Simulation summary

GGA-PBEsol gives beta-NaFeO2-type magnesium silicon nitride (+1.2% biaxial strain in the (010) plane) a d_max from Si to its first coordination shell of 1.769 Å and a strain perpendicular to the (010) plane of -0.996 %.